At the RPA@r2SCAN level, CoWAs$_{2}$ (P6$_{3}$/mmc, hexagonal) shows an energy of formation of -0.10 eV/atom.